Simulation summary

formula & case & functional & remark & charge state of lowest formation energy for E_F from E_v to E_c of monolayer WSe2 [e] \\
\hline
O vacancy with added F near the interface of amorphous HfO2 on monolayer WSe2 & depth in a-HfO2 = 2.0 Å, relative to interface 1 & r2SCAN+rVV10 & one site in one model; shallow levels aren't counted; includes a wider rearrangement of the stack & 1 \\